Calculated properties

PBEsol run on Si: the Si(001) surface with 2 Ge, 1 Sb and 1 Si added, structure 9fc887 finished: energy from the start = -1.57 eV